First-principles data

| Formula | System | Method | Remark | Log10 of the forward rate constant in s⁻¹ (200 °C) | Log10 of the forward rate constant in s⁻¹ (300 °C) | Log10 of the forward rate constant in s⁻¹ (400 °C) | Log10 of the reaction probability per collision from the gas (300 °C, if the layer doesn't block it) |
|---|---|---|---|---|---|---|---|
| reaction Rh(hfac)(CO)2* → Rh(CO)2* + hfac* on Rh(211) precovered with 5.6 O per nm² | 1.78 nm² cell, hfac: hexafluoroacetylacetonate | harmonic transition-state theory on optB88-vdW//rev-vdW-DF2 | the same calculation in rev-vdW-DF2 missed its lab check on clean surfaces' barriers; may be too fast, as any rise to the separated fragments isn't counted; DFT didn't follow the whole path | 4.4 | 6.0 | 7.0 | 0.0 |